ScTiHf2Pd12 (I4/mmm), -0.5% uniaxial strain along [100] by r2SCAN => near-Fermi-level density of states (DOS, window half-width ≈ 0.4 eV) 0.149 states/eV per atom, E(ε) − E(0) 0.307 meV per atom, stress along the uniaxial loading direction (positive for tension) -1.267 GPa
Nb3Si5C8 (P3m1) by AM05 => near-Fermi-level density of states (DOS, window half-width ≈ 0.4 eV) 0.350 states/eV per atom
platinum(II,IV) oxide (Pt₃O₄) (Pm3̄n, cubic) by SG4 => near-Fermi-level density of states (DOS, window half-width ≈ 0.4 eV) 0.660 states/eV per atom
Au₆In₅ (C2/m, monoclinic), -3% uniaxial deformation along [100] by TM (remark: doubtful: it relaxed to a cell whose proportions differ from the given one's by over 8%) => near-Fermi-level density of states (DOS, window half-width ≈ 0.4 eV) 0.315 states/eV per atom, E(ε) − E(0) 4.013 meV per atom, stress along the uniaxial loading direction (positive for tension) -2.079 GPa
Au₇NiPd (P3̄1m, trigonal) by r2SCAN => near-Fermi-level density of states (DOS, window half-width ≈ 0.4 eV) 0.533 states/eV per atom
CuNi₂Ti₅ (P4₂/mmc, tetragonal) by BEEF-vdW => near-Fermi-level density of states (DOS, window half-width ≈ 0.4 eV) 1.551 states/eV per atom
CoCu6Al7 (P2/m) by vdW-DF => near-Fermi-level density of states (DOS, window half-width ≈ 0.4 eV) 0.254 states/eV per atom
Zn3Hg3Se5Te (C2/m) by SCAN+rVV10 => near-Fermi-level density of states (DOS, window half-width ≈ 0.4 eV) 0.262 states/eV per atom
TaNbSe (P4mm), P4mm order with 54% unlike pairs by HSE06+D3(BJ) => near-Fermi-level density of states (DOS, window half-width ≈ 0.4 eV) 0.469 states/eV per atom
Mg3HfIr8 (P3m1), on the lattice of Mg3HfCo8 by rev-vdW-DF2 => near-Fermi-level density of states (DOS, window half-width ≈ 0.4 eV) 0.444 states/eV per atom
Al₃In₄N₆Sb (R3m, rhombohedral) by PBEsol (remark: doubtful) => near-Fermi-level density of states (DOS, window half-width ≈ 0.4 eV) 0.107 states/eV per atom
Pb2CdSnTe4 (Cccm), -1.6% uniaxial strain along [100] by HSE06 => near-Fermi-level density of states (DOS, window half-width ≈ 0.4 eV) 0.039 states/eV per atom
Co₃Ni₄RuSi₄ (P1̄, triclinic) by r2SCAN+rVV10 (remark: doubtful: the cells may be in different spin or electronic states, so their differences needn't come from the stated change) => near-Fermi-level density of states (DOS, window half-width ≈ 0.4 eV) 0.764 states/eV per atom
CoFeMn (Pnma, orthorhombic), +1% uniaxial deformation along [010] by HSE12s => near-Fermi-level density of states (DOS, window half-width ≈ 0.4 eV) 0.600 states/eV per atom, E(ε) − E(0) 0.807 meV per atom, stress along the uniaxial loading direction (positive for tension) 2.666 GPa
C₆Si₂V₃W (P3m1, trigonal), at the lattice parameters of Nb₃WSi₂C₆ by r2SCAN+rVV10 => near-Fermi-level density of states (DOS, window half-width ≈ 0.4 eV) 0.550 states/eV per atom
Au₂InPd₇Sn₂ (Cm, monoclinic), pressure: 5 GPa by r2SCAN => near-Fermi-level density of states (DOS, window half-width ≈ 0.4 eV) 0.382 states/eV per atom
HfNbO₄ (Pc, monoclinic) by PBEsol => near-Fermi-level density of states (DOS, window half-width ≈ 0.4 eV) 0.443 states/eV per atom
RuMoS4Cl (P4/nmm) by LDA => near-Fermi-level density of states (DOS, window half-width ≈ 0.4 eV) 0.690 states/eV per atom
HfNb₃O₈ (R3̄m, rhombohedral), biaxial ε∥ = +2%, (0001) plane by HSE06 => near-Fermi-level density of states (DOS, window half-width ≈ 0.4 eV) 0.379 states/eV per atom
CaLa₃Pt₂Si₂ (P1, triclinic) by HSE06 => near-Fermi-level density of states (DOS, window half-width ≈ 0.4 eV) 0.569 states/eV per atom
Co₃Cu₆TiZr₂ (Fmmm, orthorhombic), biaxial ε∥ = -0.8%, (001) plane by PBEsol => near-Fermi-level density of states (DOS, window half-width ≈ 0.4 eV) 0.391 states/eV per atom, E(ε) − E(0) 1.132 meV per atom, average of the two in-plane principal stresses (tension taken as positive) -1.648 GPa
Nb2Ni5Pd5 (Pmmm) by r2SCAN => near-Fermi-level density of states (DOS, window half-width ≈ 0.4 eV) 0.794 states/eV per atom
Cu₃La₂PtY₂ (Cm, monoclinic) by HSE06 => near-Fermi-level density of states (DOS, window half-width ≈ 0.4 eV) 0.693 states/eV per atom
As₃HfLaZn (P2₁/m, monoclinic) by vdW-DF-C09 => near-Fermi-level density of states (DOS, window half-width ≈ 0.4 eV) 0.145 states/eV per atom
Cu₇O₁₂Sc (Im3̄, cubic), biaxial ε∥ = +1.5%, (110) plane by r2SCAN => near-Fermi-level density of states (DOS, window half-width ≈ 0.4 eV) 0.381 states/eV per atom, E(ε) − E(0) 3.733 meV per atom, average of the two in-plane principal stresses (tension taken as positive) 4.536 GPa
GaS₄V₂ (I4₁/amd, tetragonal), uniaxial [110] strain of +2%, laterally clamped by PBEsol => near-Fermi-level density of states (DOS, window half-width ≈ 0.4 eV) 0.634 states/eV per atom, maximum site-projected spin moment 1.833 Bohr magnetons, E(ε) − E(0) 3.086 meV per atom, stress along the uniaxial loading direction (positive for tension) 2.644 GPa
Ni5AgCu4In2 (Cm) by SOGGA => near-Fermi-level density of states (DOS, window half-width ≈ 0.4 eV) 0.560 states/eV per atom
Hf₃Se₇TeTi (P3m1, trigonal) by HSE06 => near-Fermi-level density of states (DOS, window half-width ≈ 0.4 eV) 0.157 states/eV per atom
CHf₂N (P4/mmm, tetragonal) by HSE06 => near-Fermi-level density of states (DOS, window half-width ≈ 0.4 eV) 0.174 states/eV per atom
Ta5TiSi8 (Amm2) by r2SCAN => near-Fermi-level density of states (DOS, window half-width ≈ 0.4 eV) 0.383 states/eV per atom
BiGeSe₂Y₄ (Imma, orthorhombic), pressure: 1.5 GPa by r2SCAN-L => near-Fermi-level density of states (DOS, window half-width ≈ 0.4 eV) 0.281 states/eV per atom
C₄Hf₃O₂S₂Zr₅ (Pm, monoclinic) by WC => near-Fermi-level density of states (DOS, window half-width ≈ 0.4 eV) 0.284 states/eV per atom